Q: What does mBEEF give for the (010) face of scandium sesquiselenide [P2₁/m, no. 11] (3.8 Å film) (remark: doubtful: it includes the strain energy of another functional's geometry)?
A: The surface formation energy is 0.40 J/m².